{"formula": "Ti4PtNiAl6", "sg": "Imm2", "xc": "r²SCAN", "maximum first-shell bond length around titanium [Å]": 2.939}
{"formula": "monoclinic Al₂InP₃", "sg": "C2/m, #12", "case": "pressure: 1 GPa", "xc": "PET-OMat-S (machine-learned potential)", "V/N [Å³/atom]": 22.7}